compound  space group  experiment  functional  remark  result
cubic Pb2Rb2S3  No. 199  -  DFT (PBE)  -  formation energy from the elements -0.79 eV/atom
TlMoBr4  C2  -  rev-vdW-DF2  -  D_calc 5.81 g/cc; energy relative to competing phases 46 meV atom⁻¹
tetragonal Ge2Mn4Tm  No. 136  -  DFT (r2SCAN)  4f moments left out  net magnetic moment μ 0.00 μB per atom
cubic BaCl6Cs2Eu  No. 225  -  DFT (r2SCAN)  -  formation energy from the elements -2.57 eV/atom
monoclinic Cr4SSe3  No. 3  -  DFT (r2SCAN)  -  atomic volume 18.7 Å³ per atom
cubic silicon diphosphide  -  -  r2SCAN+rVV10  -  D_calc 3.20 g/cc; energy relative to competing phases -57 meV atom⁻¹; cohesive energy 4.14 eV/atom; total DOS at the Fermi energy 0.12 per eV per atom
cubic Co2InZr  No. 225  -  DFT (PBEsol)  -  calculated band gap 0.00 eV
rhombohedral Cr4F12K3  No. 148  -  r2SCAN+U  -  D_calc 3.36 g/cc; energy relative to competing phases 26 meV atom⁻¹
monoclinic F11NaTiZr2  No. 12  -  DFT (r2SCAN)  -  calculated min. direct gap 0.33 eV
tetragonal Ni2Sn2Sr  No. 139  -  DFT (r2SCAN)  -  formation energy from the elements -0.39 eV/atom
triclinic ClO4TaTh  No. 2  -  DFT (r2SCAN)  -  formation energy from the elements -3.31 eV/atom
hexagonal InMn3  No. 194  InMn3 (gamma-brass (D8_2) type, I-43m): saturation moment per atom = 0.038 μB (77 K)  DFT (r2SCAN)  -  maximum atomic magnetic moment μ_max 3.96 μ_B; saturation magnetization 0.69 T; abs((N_↑ − N_↓)/(N_↑ + N_↓)) at EF 17 %; min(E_non-FM) − EFM -65 meV per magnetic atom
monoclinic AsBa2I2  No. 12  -  r2SCAN+rVV10  -  formation energy from the elements -1.76 eV/atom
ZrTiAl2  P4/mmm  -  DFT (r2SCAN)  the magnetic order is undecided  net magnetic moment μ 0.04 μB per atom
monoclinic O6PbSbSr2  No. 14  -  DFT (r2SCAN)  -  formation energy from the elements -2.16 eV/atom
triclinic As3PS4Te  No. 2  -  r2SCAN+D4  -  atomic volume 27.2 Å³ per atom
tetragonal BeTe2  No. 113  -  rev-vdW-DF2  -  calculated electronic band gap of an unsupported layer 1.41 eV
orthorhombic VF4 (vanadium(IV) fluoride)  No. 43  -  r2SCAN+U+rVV10  -  net magnetic moment μ 0.20 μB per atom
rhombohedral O6ScTm3  No. 148  -  DFT (PBE)  4f moments left out  net magnetic moment μ 0.00 μB per atom
monoclinic BaI3Na  No. 8  -  DFT (r2SCAN)  -  net magnetic moment μ 0.00 μB per atom
orthorhombic B2FeTiW  No. 65  -  DFT (r2SCAN)  -  D_calc 9.83 g/cc; cohesive energy 6.57 eV/atom; total DOS at the Fermi energy 0.297 per eV per atom
NaIrPdZn3  P-6m2  -  DFT (r2SCAN)  -  formation energy from the elements -0.25 eV/atom
orthorhombic As2Rb4Sr  No. 62  -  r2SCAN+rVV10  -  D_calc 3.40 g/cc; energy relative to competing phases 35 meV atom⁻¹; cohesive energy 2.26 eV/atom
rhombohedral CoF6Mn  No. 148  -  r2SCAN+U  -  maximum atomic magnetic moment μ_max 2.62 μ_B; saturation magnetization 0.74 T; min(E_non-FM) − EFM 2 meV per magnetic atom